Simulation summary

monoclinic Li2Cu2PuS4 (C2/m, monoclinic) | r2SCAN meta-GGA | electron effective mass me* along the b direction 3.4 m₀ | effective mass of conduction electrons along a direction inclined 5° to the reciprocal lattice vector a* 4.5 m₀ | electron effective mass me* at 5° from c 26 m₀
Ba5Ga6H2 (P-3c1) | r2SCAN meta-GGA | effective mass of electrons in the (001) plane 1.4 m₀ | me*[001] 0.71 m₀
orthorhombic CaSb3F15 (P212121, orthorhombic) | r2SCAN meta-GGA | electron effective mass me* along the b direction 1.6 m₀ | electron effective mass along a 3.0 m₀ | me*[001] 7.8 m₀
Ca3DyBi3 (Cc) | r2SCAN+rVV10 | effective mass of conduction electrons along a direction inclined 16° to the reciprocal lattice vector a* 1.1 m₀ | electron effective mass me* along the b direction 1.1 m₀ | electron effective mass me* at 16° from c 1.9 m₀
trigonal RbAgTcCl6 (P-31c, trigonal) | r2SCAN+rVV10 | effective mass of electrons in the (001) plane 7.3 m₀ | me*[001] 40 m₀
2H-MoSeS (P63mc, hexagonal) | r2SCAN+rVV10 | effective mass of electrons in the (001) plane 0.67 m₀ | me*[001] 0.59 m₀
triclinic Li4P4O8N4H4·4H2O (P-1, triclinic) | r2SCAN meta-GGA | conduction-band effective mass at 12° from the a axis 0.57 m₀ | conduction-band effective mass at 20° from the normal to the (001) plane 0.61 m₀ | electron effective mass at 20° from [01−1] 0.63 m₀
monoclinic Sr6Cu(CN2)2N3 (P21/c, monoclinic) | r2SCAN meta-GGA | electron effective mass perpendicular to the bc plane 0.59 m₀ | electron effective mass me* along the b direction 0.99 m₀ | me*[001] 4.2 m₀
SrHgGa2Cl8 (R-3) | r2SCAN+rVV10 | effective mass of electrons in the (001) plane 0.84 m₀ | me*[001] 1.3 m₀
rhombohedral Rb2KAg3Bi2 (R-3m, rhombohedral) | r2SCAN+rVV10 | effective mass of electrons in the (001) plane 0.21 m₀ | me*[001] 3.3 m₀
triclinic C8H15AlN4O8P2 (P-1, triclinic) | r2SCAN+rVV10 | electron effective mass at 24° from [110] 6.0 m₀ | conduction-band effective mass at 21° from the normal to the (001) plane 11 m₀ | electron effective mass at 11° from [1−10] 19 m₀
InCrF6 (R-3) | r2SCAN+U | effective mass of electrons in the (001) plane 2.2 m₀ | me*[001] 1.4 m₀